DFT results

reaction GeFI(g) + e⁻ → GeF⁻(g) + I(g) by B2GP-PLYP-D3(BJ)//ωB97X-D3(BJ) (remark: not checked against measurements) → thermodynamic threshold (T = 0 K) 1.98 eV
gas-phase DEA reaction WO2I + e⁻ → WOI + O⁻ by B2GP-PLYP-D3(BJ)//ωB97X-D3(BJ) (remark: not checked against measurements) → thermodynamic threshold (T = 0 K) 5.95 eV
clean rutile TiO2(110) surface after O → 2 F exchange at 0.9 O sites per nm², reaction O(surface) + F2(g) → 2 F(surface) + 1/2 O2(g), 1.15 nm² supercell by HSE06//r2SCAN+rVV10 (remark: not checked against measurements; a rebuilt layer, which a real surface needn't reach; sensitive to the slab's thickness) → cumulative average reaction energy up to this coverage, starting from zero -5.02 eV
ScCu4Sn (space group F-43m), cell and coordinates from the r²SCAN meta-GGA by r2SCAN (remark: the lattice has imaginary phonons at 295 K in one or more functionals) → specific Sharvin conductance, (001) plane 0.588 ×10¹⁵ S/m², specific Sharvin conductance, (110) plane 0.606 ×10¹⁵ S/m², specific Sharvin conductance, (111) plane 0.616 ×10¹⁵ S/m²
BaPd4B (space group Pnma), after r2SCAN structural relaxation, unit cell with b < a < c by r2SCAN → specific Sharvin conductance, (001) plane 0.157 ×10¹⁵ S/m², specific Sharvin conductance, (100) plane 0.338 ×10¹⁵ S/m², specific Sharvin conductance, (010) plane 0.232 ×10¹⁵ S/m², specific Sharvin conductance, (110) plane 0.277 ×10¹⁵ S/m², specific Sharvin conductance, (101) plane 0.308 ×10¹⁵ S/m², specific Sharvin conductance, (011) plane 0.222 ×10¹⁵ S/m²
(2×1)-reconstructed Si0.5Ge0.5(100) surface with every dimer atom capped by a single H, recoil ejection of GeH from the surface, kick along the outward normal to the group GeH as a whole, which has 1 Ge-Ge and 2 Ge-Si bonds to the surface and whose Ge lies 1.46 Å below the highest atom, 1.22 nm² cell at 0 K, one trajectory after a recoil of 9.53 eV by r2SCAN molecular dynamics → sphere-integrated magnetic moment on the GeH fragment after 10.32 fs 0.00 Bohr magnetons, sphere-integrated magnetic moment on the GeH fragment after 21.69 fs 0.00 Bohr magnetons, sphere-integrated magnetic moment on the GeH fragment after 35.46 fs 0.00 Bohr magnetons, sphere-integrated magnetic moment on the GeH fragment after 50.18 fs 0.00 Bohr magnetons, sphere-integrated magnetic moment on the GeH fragment after 68.05 fs 0.00 Bohr magnetons, sphere-integrated magnetic moment on the GeH fragment after 88.24 fs 0.00 Bohr magnetons
carbon-doped silicon (Fd-3m) with a substitutional dopant concentration of 3.9×10²⁰ cm⁻³ (0.781 at.%), periodically repeated neutral dopants, lattice constants fixed at the undoped r2SCAN values, no SOC by TASK on r2SCAN geometries (remark: not checked against measurements) → no. of free carriers per dopant (host conduction or valence band) 0.00
wurtzite Al0.67Sc0.33N with Lu on 8.33% of the cation sites, stress-free, one quasi-random Al28Sc16Lu4N48 cell by HSE06 on r2SCAN+rVV10 geometries (remark: this method missed its lab check) → calculated band-gap energy (counting any defect levels) 4.43 eV
Hf0.5Zr0.5O2 on Si(001) with an interfacial SiO2 layer, Si atom (bonded to 3 O at 1.61 to 1.66 Å and 1 Si at 2.51 Å; 1.2 Å from the defect's centre; 2.4 Å into the amorphous SiO2 from the Si/SiO2 interface at the channel's upper face) at an O vacancy (charge 0; 2.2 Å into the amorphous SiO2 from the Si/SiO2 interface at the channel's upper face) in a stack by HSE06 ΔSCF (remark: atoms' shifts narrowly missed their lab check; one small model of the interface; the frozen core made Si's shifts 12% too large in test molecules; includes this model's interface dipole) → Si 2p binding energy shift with respect to the average in the interior of defect-free silicon 3.07 eV
Ti adlayer on the Si-terminated C54 TiSi2(111) surface, supercell area of 1.36 nm² by rev-vdW-DF2 (remark: the surface itself rearranges; at best metastable in rev-vdW-DF2; lies above a mixture of thinner and denser layers in rev-vdW-DF2; may be far too high, as forms that rebuild the surface were set aside) → work function of the adsorbate-covered surface at 8.8 per nm² 3.72 eV, q_Bader per adsorbate (average, 8.8 nm⁻²) 0.79 e
dehydrated amorphous SiO2 surface exposing strained silicon atoms and bearing 1.4 free OH groups per square nanometer, C atom (in C2F3O2; bonded to 3 F and C) of reacted CF3COOH (split into C2F3O2 (on Si) and H (on O)), adsorbate coverage of 0.69 per nm² by HSE06 ΔSCF on r2SCAN+rVV10 geometries (remark: its lab check passed, but had no case like this; one small patch, and a learned potential made the glass; the surface is metastable, as it has a lower form; other products may be lower) → C 1s XPS binding energy referred to the vacuum level of the surface before adsorption and calibrated to a single measured peak 298.88 eV
monoclinic HfO2 (space group P21/c), interstitial Ni, charge +2, atom: Hf with 7 O at 2.06 to 2.21 Å and 1 Ni at 2.52 Å, 2.5 Å from the defect by HSE06 ΔSCF on r2SCAN geometries (remark: such values missed their lab check, which had only other elements; the frozen core may make Hf's shifts 10 to 20% too large) → Hf 4f BE shift vs. pristine crystal 0.45 eV
zinc-blende GaP (space group F-43m), vacancy of P, charge -1, atom: Ga with 4 P at 2.34 to 2.38 Å, 4.6 Å from the defect by r2SCAN ΔSCF (remark: such values missed their lab check, which had only other elements) → Ga 2p BE shift vs. pristine crystal -0.35 eV, initial-state contribution to the Ga 2p core-level shift relative to the perfect crystal -0.33 eV, final-state contribution to the Ga 2p core-level shift relative to the perfect crystal -0.02 eV
first saddle point along the In–P bond-breaking path for In(OH)2(H2O)-PH2 (InP cluster model) + H2O in the aqueous phase, 3 further explicit waters, in pure water, hydrolysis; at this point: H transfer by B3LYP-D4/C-PCM → d(In–P) for the bond to the leaving group 2.541 Å, imaginary frequency magnitude 1125 cm⁻¹
Si substituting for Ni at the (101) twin boundary in MnP-type NiSi, one antisite atom per 1.01 nm² by PBEsol (remark: not checked against measurements; the fracture surfaces are metastable) → Rice-Wang Δ(2γ_int) per antisite atom, negative if embrittling, for the as-cleaved site of the antisite atom -0.73 eV
Mo (single atom) / free-standing pristine 1L 1H-WSe2 by RPBE on r2SCAN+rVV10 geometries (remark: not checked against measurements; assumes that the spin changes freely; a lower state that displaces an atom of the sheet isn't counted) → energy barrier for passing through the monolayer from its lowest-energy site 0.80 eV
gaseous NbOF, name: fluorooxoniobium by B2GP-PLYP-D3(BJ)//ωB97X-D3(BJ) (remark: the singlet is spin-contaminated, so the true gap is probably about twice this) → ΔE(triplet → singlet) excluding zero-point energy 0.26 eV
HfB2 (space group P6/mmm), dissolved Cu, rich limits set by the pure elements or spontaneous vacancies, ignoring other compounds by RPBE on r2SCAN geometries (remark: the same calculation in r2SCAN missed its lab check; may not be converged with the cell's size; this route is in doubt) → equilibrium Ea for Hf-vacancy-assisted diffusion from the ground-state site, Hf-rich 12.31 eV, equilibrium activation energy Q for diffusion via Hf vacancies in the B-rich limit, measured from its lowest-energy site 5.85 eV
ScAl7N8 (space group Cm), interstitial Ru, an ordered alloy by DD-RSH-CAM → shortest Ru–N bond length, q = +4 1.84 Å, shortest Ru–N bond length, q = +3 1.95 Å, shortest Ru–N bond length, q = +2 2.06 Å, shortest Ru–N bond length, q = +1 2.24 Å, shortest Ru–N bond length, q = 0 1.96 Å, shortest Ru–N bond length, q = -1 2.02 Å
bixbyite In2O3 (space group Ia-3), F–Si complex (F_O–Si_In), most stable geometry for each charge state by HSE06 (remark: not checked against measurements) → lowest principal value of the elastic dipole tensor for q = +2, EF = E_VBM (positive = expansive) -10.2 eV, elastic dipole P_mid (intermediate eigenvalue, positive for outward expansion of the crystal), charge +2, EF = VBM -6.3 eV, largest eigenvalue of the defect force-dipole tensor at charge +2, with the Fermi level at the valence band edge (positive when the defect expands the lattice) -3.1 eV
gaseous Ni(CO)3(PF3) by PBE0-D3(BJ) → Ni-C bond length (central atom to ligand) 1.799 Å, Ni-P bond length (central atom to ligand) 2.098 Å, IAO atomic charge at the Ni centre 0.56 e, QTAIM charge on the central Ni 0.35 e
diamond cubic Si (space group Fd-3m), Cd at an interstitial site, total spin moment of 1 μB in the +1 charge state and 0 μB in the 0 charge state, with a metastable structure in the +1 charge state by r2SCAN (remark: one charge is never the lowest (negative U); one charge would lose its carrier to a band; such values missed their lab check) → relaxation energy in charge state 0, from the equilibrium geometry of charge state +1 0.54 eV
supported Ru_4 cluster on NH2- and NH-covered β-Si3N4(10-10) (4.5 and 4.5 per nm², respectively), no chemical reaction with the support by r2SCAN+rVV10 (remark: this method missed its lab check; may include a change of the surface itself) → energy of the heaped or upright form less the flat-lying form -0.37 eV
aqueous conversion of [MoF2(OH)3(H2O)]⁻ (distorted octahedral, triplet) to [MoOF2(OH)(H2O)]⁻ (trigonal bipyramidal, singlet), water gained or lost referenced to the liquid by LC-ωPBE-D3(BJ)/SMD//B3LYP-D4 with no outer waters (remark: not checked against measurements) → standard Gibbs energy difference (products − reactants) at 25 °C 49.8 kJ/mol
dissociative (e,2e) reaction of gas-phase CH2FCHF2 leading to neutral CHF2CHF and the H⁺ ion, parent molecule: 1,1,2-trifluoroethane by CCSD(T)//ωB97X-D3(BJ) → thermodynamic threshold (T = 0 K) 17.91 eV
a-Ta2O5 (4.7 OH/nm²), reaction O-H* + Hf(NMe2)4 → O-Hf(NMe2)3* + HNMe2 (Hf(NMe2)4 = tetrakis(dimethylamido)hafnium) at a full inhibitor layer of butanethiol (bound by BuSH + OH* → C4H9S* + H2O; 3.1 per nm²), in-plane cell area 1.27 nm², pressure of the gas 10 Pa by transition-state theory on r2SCAN+rVV10 (remark: not checked against measurements; from a constrained structure, not a true saddle; one patch of a glass that a learned potential made; the slab has a lower form; with estimated vibrations) → log10 of the site-normalised net rate (s⁻¹) at 150 °C, parallel reactions not considered -1.4, log10 of the site-normalised net rate (s⁻¹) at 250 °C, parallel reactions not considered -2.4, log10 of the site-normalised net rate (s⁻¹) at 350 °C, parallel reactions not considered -3.1
amorphous Ga-Zn oxide (Ga:Zn = 1:2), O atom (bonded to 2 Ga and 1 Zn; to 2 Ga and 2 Zn without the defect; 3.00 Å from the defect) at an O vacancy holding one H (charge -1; as H on metal; the missing O was bonded to 1 Ga and 3 Zn; nearest metals Zn at 1.5 Å, Zn at 1.6 Å, Zn at 1.8 Å, Zn at 2.0 Å and Zn at 3.3 Å) by LAK on r2SCAN geometries (remark: such values missed their lab check; a learned potential made the glass; metals trap two of the electrons, and in HSE06 such forms are almost never as stable as charge +1) → ¹⁷O QCC (C_Q) 4.39 MHz
bismuth-doped 4H-SiC (P6_3mc) containing 3.0×10²¹ cm⁻³ of substitutional Bi_C (6.25% of that sublattice), periodically repeated neutral dopants, h site coordinated by 4 Si, r2SCAN lattice constants of the pristine host, site symmetry 3m, no SOC by LAK on r2SCAN geometries (remark: not checked against measurements; another form is close in energy, and other methods may prefer it; the valence band edge is ill-defined) → calculated mean energy of the majority-spin Bi p level in the gap (above the valence band edge) 0.29 eV, calculated bottom of the majority-spin Bi p level in the gap (above the valence band edge) 0.020 eV, calculated top of the majority-spin Bi p level in the gap (above the valence band edge) 0.58 eV, majority-spin Bi p gap-state occupancy 100 %, share on Bi of the majority-spin Bi p level in the gap 34 %
Sn_4 on clean Ta-terminated θ-TaN(0001), no chemical reaction with the support by r2SCAN+rVV10 (remark: this method missed its lab check; a larger cell may hold a lower, longer shape; the slab's magnetism may be an artefact) → energy of the heaped or upright form less the flat-lying form 1.63 eV
InGaZnO4 in a low-density amorphous state at 5.53 g/cm³, O atom (bonded to 1 Ga and 3 Zn; 3.49 Å from the defect) at an O vacancy holding one H (charge -1; as H on metal; the missing O was bonded to 1 In, 1 Ga and 1 Zn; nearest metals Zn at 1.8 Å, In at 2.4 Å, Ga at 2.8 Å, In at 2.9 Å and Zn at 3.0 Å) by LAK on r2SCAN geometries (remark: such values missed their lab check; a learned potential made the glass; metals trap two of the electrons, and in HSE06 such forms are almost never as stable as charge +1; includes a lasting rearrangement of the glass) → ¹⁷O QCC (C_Q) 1.90 MHz
4H-SiC (space group P63mc), Ni on Si's site, on the hexagonal site of Si, net spin 3 μB at charge -1 and 2 μB at charge -2 by r2SCAN (remark: such energies were too low in their lab check) → vertical transition energy for radiative electron capture, initial charge state -1 0.22 eV, vertical electron photoionization energy of the defect in charge state -2 0.73 eV, vertical emission energy for recombination of a valence band hole with the defect in charge state -2 1.88 eV, Franck-Condon photoionization energy for hole release from charge -1 2.39 eV
gas-phase dissociative ionization e⁻ + Ta(NtBu)F → TaF + NtBu⁺ (rearranged) + 2 e⁻ by PBE0-D3(BJ)//ωB97X-D3(BJ) (remark: not checked against measurements) → thermodynamic threshold (T = 0 K) 11.85 eV